Computed values

Q: What does WC+U give for CrCuSr2O3S [Pmmn, orthorhombic] (two-up, two-down spin sequence)?
A: The max. atomic spin moment m_s is 2.500 Bohr magnetons and the magnetic energy difference ΔE vs. the FM-start calculation is -5.807 meV per Cr atom.